Calculations on the (001) surface of TiNiP (space group Pnma) (13.7 Å film) with HSE06 hybrid DFT yield an average DOS within approximately ±0.2 eV of the Fermi level of 0.506 states/eV per atom.

Calculations on a neutral palladium vacancy defect (VPd) (site 2 of 5) in AuPd₁₄Sc (space group #123) (cell size N_atoms = 32) with BEEF-vdW yield an average DOS within approximately ±0.4 eV of the Fermi level of 1.282 states/eV per atom.

Calculations on a neutral vanadium self-interstitial in VGeO₄ (space group #82) (cell size N_atoms = 30) with r2SCAN meta-GGA yield a net spin magnetisation per cell of 10 μB and a largest atomic spin magnetic moment of 2.307 μB.

Calculations on a phosphorus-on-sulfur substitution (PS) in Pb₃Zr₅S (space group #193) (1 of 4 replaced) with PET-OMat-S (machine-learned potential) yield a substitution energy of 0.33 eV.

Calculations on Ag₅Au₆Ge (010) (space group #12) (13.0 Å thin film) with DFT (PBEsol) yield an average DOS within approximately ±0.2 eV of the Fermi level of 0.281 states/eV per atom.

Calculations on the (100) surface of Nb2CuSi2 (space group Immm) (12.8 Å film) with r2SCAN+SOC (remark: doubtful: it includes the strain energy of another functional's geometry) yield a surface energy per unit area of 2.48 J/m2.

With SCAN+rVV10, we obtain for a lithium-on-vanadium substitution (Li_V) in Cu3Au-type Ir₃V (1 of 8 replaced) an average DOS within approximately ±0.4 eV of the Fermi level of 0.599 states/eV per atom.

With r2SCAN+rVV10, we obtain for Ni substituting for Cu (site 1 of 4) in PdAu2Cu4Sn5 (space group P3m1) (1 in 12) an average DOS within approximately ±0.4 eV of the Fermi level of 0.400 states/eV per atom.

With r2SCAN meta-GGA, we obtain for Nb₂Ta (space group #65) a lattice constant a of 4.674 angstrom, a lattice parameter b of 14.01 angstrom and a unit-cell edge length c of 3.306 angstrom.

Calculations on a (100)-cut slab of NbRb₂O₃F (approximately 10 Å thick, with K on the outermost Rb sites) with HSEsol yield an E_vac − E_VBM of 5.08 eV.

With optB88-vdW, we obtain for a neutral titanium vacancy defect (VTi) in Nb₂Ta₃TiC₃ (space group #156) (36-atom cell, chemical potentials of the pure elements) (remark: doubtful: it includes the strain energy of another functional's geometry) a formation energy of 5.01 eV.

Calculations on Ag substituting for Cu in Rb2NaCuF6 (space group Fm-3m) (1 in 4) with DD-RSH-CAM (remark: doubtful) yield a computed max. energy gap near E_F of 7.049 eV.